Simulation summary

We ran PBEsol on BeCd2Zn2Te5 in R3m and found that its CBM effective mass is 0.09 m_0.
We ran TM on InSnCrF6 in P3 and found that its CBM effective mass is 1.17 m_0.
We ran LDA on trigonal KNaTeCl6 in P312 (remark: doubtful) and found that its CBM effective mass is 1.58 m_0.
When tetragonal BiNbO4 in I4_1/amd is calculated with MS1, the CBM effective mass is 0.51 m_0.
We ran r2SCAN+D3(BJ)-ATM on hexagonal CsLuO2 in P6_3/mmc and found that its CBM effective mass is 0.45 m_0.
We ran HSE12 on monoclinic In3Ga3Sb2As2P2 in Cm and found that its CBM effective mass is 0.07 m_0.
When B4AsBi3 in I-42m is calculated with r2SCAN, the CBM effective mass is 0.29 m_0.
When trigonal Pb2CaS3 in P-3m1 is calculated with PBEsol, the CBM effective mass is 0.22 m_0.
When monoclinic ScIn2AlO6 in C2/m is calculated with PBEsol, the CBM effective mass is 0.30 m_0.
We ran PBEsol on triclinic Ba2AsP7 in P1 and found that its CBM effective mass is 0.70 m_0.
When monoclinic K2MgZn2Se4 in C2/m is calculated with PBEsol, the CBM effective mass is 0.19 m_0.
We ran r2SCAN on trigonal Y2SSeH2 in P-3m1 and found that its CBM effective mass is 0.32 m_0.